Calculations on Ba₂CuO₂F₂ in I4/mmm, No. 139 with PBEsol+DMFT yield a maximum dynamically screened moment of a d shell in the paramagnetic state of 0.780 μ_B and a maximum instantaneous local moment of a d shell of 0.910 μ_B.
Calculations on PrRhSi in P4/nmm with PBEsol+DMFT yield a maximum dynamically screened moment of a d shell in the paramagnetic state of 0.055 μ_B, a maximum instantaneous local moment of a d shell of 1.204 μ_B and an effective mass enhancement of 1.024.
With PBEsol+DMFT, we obtain for RhCo₅ in P4/mmm, No. 123 a maximum dynamically screened moment of a d shell in the paramagnetic state of 0.914 μ_B, a maximum instantaneous local moment of a d shell of 1.675 μ_B and an effective mass enhancement of 2.454.
Calculations on Ta₃MoAsP₃ in Amm2, No. 38 with PBEsol+DMFT yield a maximum dynamically screened moment of a d shell in the paramagnetic state of 0.096 μ_B, a maximum instantaneous local moment of a d shell of 1.744 μ_B and an effective mass enhancement of 1.039.
With PBEsol+DMFT, we obtain for V₂MoN₃ in R32, No. 155 a maximum dynamically screened moment of a d shell in the paramagnetic state of 0.103 μ_B, a maximum instantaneous local moment of a d shell of 1.678 μ_B and an effective mass enhancement of 1.200.
Calculations on WV₂S₅Te in Cm, No. 8 with PBEsol+DMFT yield a maximum dynamically screened moment of a d shell in the paramagnetic state of 0.554 μ_B, a maximum instantaneous local moment of a d shell of 1.871 μ_B and an effective mass enhancement of 1.422.
With PBEsol+DMFT, we obtain for FeCu₂In₄ in I4/mmm, No. 139 (remark: not the ground state) a maximum dynamically screened moment of a d shell in the paramagnetic state of 1.686 μ_B, a maximum instantaneous local moment of a d shell of 2.180 μ_B and an effective mass enhancement of 3.802.
With PBEsol+DMFT, we obtain for Mo₂CoPt₅ in Amm2, No. 38 a maximum dynamically screened moment of a d shell in the paramagnetic state of 0.876 μ_B, a maximum instantaneous local moment of a d shell of 1.810 μ_B and an effective mass enhancement of 1.592.
Calculations on PdAgO₂ in P6₃/mmc, No. 194 with PBEsol+DMFT yield a maximum dynamically screened moment of a d shell in the paramagnetic state of 0.621 μ_B, a maximum instantaneous local moment of a d shell of 1.263 μ_B and an effective mass enhancement of 1.929.
With PBEsol+DMFT, we obtain for TaRuCoZn in F4̄3m, No. 216 a maximum dynamically screened moment of a d shell in the paramagnetic state of 0.070 μ_B, a maximum instantaneous local moment of a d shell of 1.419 μ_B and an effective mass enhancement of 1.240.
Calculations on ZnAg₂TiS₄ in I4̄, No. 82 with PBEsol+DMFT yield a maximum dynamically screened moment of a d shell in the paramagnetic state of 0.027 μ_B and a maximum instantaneous local moment of a d shell of 1.475 μ_B.
Calculations on ZrTiNSe in P6̄m2, No. 187 with PBEsol+DMFT yield a maximum dynamically screened moment of a d shell in the paramagnetic state of 0.137 μ_B, a maximum instantaneous local moment of a d shell of 1.544 μ_B and an effective mass enhancement of 1.164.
Calculations on Pd₂P in Fm3̄m, No. 225 (in the Cu₂P lattice) with PBEsol+DMFT yield a maximum dynamically screened moment of a d shell in the paramagnetic state of 0.015 μ_B, a maximum instantaneous local moment of a d shell of 0.803 μ_B and an effective mass enhancement of 1.032.
With PBEsol+DMFT, we obtain for MgAg₂TiSe₄ in I4̄, No. 82 a maximum dynamically screened moment of a d shell in the paramagnetic state of 0.045 μ_B and a maximum instantaneous local moment of a d shell of 1.493 μ_B.
Calculations on HfTaV₂Ge₂ in P4mm, No. 99 with PBEsol+DMFT yield a maximum dynamically screened moment of a d shell in the paramagnetic state of 0.134 μ_B, a maximum instantaneous local moment of a d shell of 1.820 μ_B and an effective mass enhancement of 1.134.
With PBEsol+DMFT, we obtain for MgScTi2N in P4/mmm a maximum dynamically screened moment of a d shell in the paramagnetic state of 0.184 μ_B, a maximum instantaneous local moment of a d shell of 1.653 μ_B and an effective mass enhancement of 1.238.